r²SCAN run on La3Pt5 intermetallic (space group #12) finished: density of electronic states at εF = 0.40 per eV per atom
r2SCAN+rVV10 run on nickel(II) telluride (NiTe) (space group #166) finished: density of electronic states at εF = 0.68 per eV per atom
r²SCAN run on ScTa4Mn5 intermetallic (space group #123) finished: density of electronic states at εF = 0.55 per eV per atom
r²SCAN run on Ta3Fe (space group P21/m) finished: density of electronic states at εF = 0.60 per eV per atom
r²SCAN run on TaVPd4 intermetallic (space group #12) finished: density of electronic states at εF = 0.44 per eV per atom
r²SCAN run on MnAu4Zn intermetallic (space group #12) finished: density of electronic states at εF = 0.30 per eV per atom
r²SCAN run on La2Rh3GaGe4 (space group P-4m2) finished: density of electronic states at εF = 0.53 per eV per atom
r²SCAN run on ZrPd4Pt intermetallic (space group #65) finished: density of electronic states at εF = 0.39 per eV per atom
r2SCAN+rVV10 run on Ca3Y4Se8 (space group C2/m) finished: density of electronic states at εF = 0.24 per eV per atom
r²SCAN run on Zr3CoGa (space group C2/m) finished: density of electronic states at εF = 0.94 per eV per atom
r²SCAN run on manganese arsenide (MnAs2) (space group #58) finished: density of electronic states at εF = 0.31 per eV per atom
r²SCAN run on Mg4In2Bi intermetallic (space group #122) finished: density of electronic states at εF = 0.44 per eV per atom
r²SCAN run on Ti3Ru4Zn (space group R-3m) finished: density of electronic states at εF = 0.59 per eV per atom
r2SCAN+rVV10 run on bismuth palladium indium sulfide (BiPdIn2S6) (space group #11) finished: density of electronic states at εF = 0.090 per eV per atom
r²SCAN run on zirconium cobalt germanide (Zr3Co2Ge3) (space group #63) finished: density of electronic states at εF = 0.58 per eV per atom
r²SCAN run on Ba2Pt4SnGe3 (space group P-4m2) finished: density of electronic states at εF = 0.47 per eV per atom